First-principles data

crystal & symmetry & case & method & remark & result \\
\hline
LaVO$_{3}$ & Pnma, no. 62 & - & DFT-LDA & - & net moment 0.39 μB per atom \\
rosiaite-type CaSb$_{2}$O$_{6}$ & - & - & GGA-PBE & - & calculated smallest direct gap 3.007 eV \\
ordered In$_{0.5}$Al$_{1.5}$O$_{3}$ & R-3, no. 148 & - & GGA-PBE & doubtful & hole mass (harmonic mean over directions) 1.998 m_e \\
AgAu$_{3}$ & Pm-3m, no. 221 & in the CuAu$_{3}$ lattice & GGA-PBEsol & - & lowest optical phonon at the zone centre (negative if imaginary) 108.4 cm⁻¹ \\
Mn3NiC & P4/mmm & - & GGA-PBEsol & doubtful & net moment 0.18 μB per atom \\
LiLaVAs2 & Pmmm & - & DFT-LDA & - & net moment 0.34 μB per atom \\
KLaNBr & R3m, no. 160 & - & HSE06 hybrid DFT & - & calculated band gap 3.17 eV \\
TaSbO$_{5}$ & P2/m, no. 10 & - & GGA-PBE & - & mean electron mass 0.35 electron masses \\